Computed values

RPBE//rev-vdW-DF2 run on atomic H adsorbed on Ru(10-15) precovered with 1.8 acac per nm², 1.69 nm² cell, acac: acetylacetonate (remark: the same calculation in rev-vdW-DF2 missed its lab check on clean surfaces; the clean surface's cell may differ in width) finished: change in adsorbate binding energy from the clean surface (positive = weakened, negative = strengthened) = 0.06 eV
r2SCAN+rVV10//rev-vdW-DF2 run on H-precovered Mo(110) (10.7 H per nm²) with adsorbed MoCl4, 1.12 nm² cell (remark: the same calculation in rev-vdW-DF2 missed its lab check on clean surfaces; it may split as it lands; an adsorbed state may be short-lived) finished: change in adsorbate binding energy from the clean surface (positive = weakened, negative = strengthened) = 1.39 eV